Formula & Space group & System & Theory & Remark & Result \\
\hline
trigonal Ge₂SbAlTe₅ & P3m1, No. 156 & substitutional bismuth on the tellurium site (next to 6 Ge), 1 out of 20 & rev-vdW-DF2 & - & cell parameter a 4.182 Å; lattice parameter c 16.85 Å; avg. dopant–NN distance (6 neighbors) 2.965 Å; relative change in mean atomic volume -0.666 % \\
rhombohedral Zn₂AsBr(11-20) & R3m, No. 160 & 8.1-Å-thick slab & PBEsol+D3(BJ) & - & ionization potential (IP) 5.21 eV \\
delafossite CoPdO₂ & R-3m, No. 166 & - & DFT (PBE) & - & avg. Fermi velocity vF 4.419 10⁵ m/s \\
TiNbGe2 & Cmmm & Ta substituting for Ti, 25% Ta & DFT (PBEsol) & - & density of states N(E) averaged over approximately EF ± 0.4 eV 0.528 states/eV per atom \\
CoCuSi2 & Pmn21 & (010) surface, 10.4 Å film & DFT (PBE) & - & calculated energy gap 0.00 eV \\
Hf2SiAs3 & P-4m2 & Pb substituting for As (8-fold site), 1 in 12 & revTPSS & doubtful: it includes the strain energy of another functional's geometry & ΔE_sub 2.49 eV \\
TaMo3Se8 & - & sheet & optB86b-vdW & - & work function Φ 5.49 eV \\
cubic Co₄NbTi & F-43m, No. 216 & substitutional tantalum on the niobium site, 1 out of 4 & PET-OMat-S (machine-learned potential) & - & ΔE_sub -0.21 eV \\
hexagonal Ag₃Au & P6₃/mmc, No. 194 & substitutional palladium on the gold site, 1 out of 6 & DFT (PBEsol) & - & cell parameter a 5.707 Å; lattice parameter c 4.709 Å; avg. dopant–NN distance (12 neighbors) 2.847 Å; relative change in mean atomic volume -0.664 % \\
CuPt-ordered GaAs₀.₅Sb₀.₅ & - & substitutional germanium on the arsenic site, 1 out of 7 & PBE+D3(BJ) & doubtful & density of states N(E) averaged over approximately EF ± 0.4 eV 0.137 states/eV per atom \\
Sr2BN2Br & R-3m & neutral N vacancy, 24-atom cell & DFT (PBEsol) & - & mean outward NN displacement Δr around the defect -0.162 Å; max. displacement of host atoms 0.180 Å \\
monoclinic FeNi(001) & C2/m, No. 12 & 4.3-Å-thick slab & vdW-DF-C09 & doubtful: it includes the strain energy of another functional's geometry & surface formation energy 3.33 J/m^2 \\
TaAs & I41md & (100) surface, 8.7 Å film & DFT (PBEsol) & - & work function Φ 4.83 eV \\
orthorhombic GaInCdSe₄ & P222, No. 16 & - & r2SCAN meta-GGA & - & ΔEf -0.73 eV/atom \\
alpha-AlNaO₂ & R-3m, No. 166 & neutral vacant oxygen site, (0001) biaxial strain ε = +1.2% (indexed on the ordered crystal's axes), 28 atoms per cell, elemental reference states & SevenNet-0 (machine-learned potential) & - & formation enthalpy 7.80 eV \\
cubic Bi₃Fe₄Ta₄Sb & P-43m, No. 215 & - & r2SCAN meta-GGA & - & hole effective mass mh* harmonically averaged over directions 0.927 m0; excess enthalpy over a mechanical mixture of F-43m TaFeSb and F-43m TaFeBi 3.919 meV per atom \\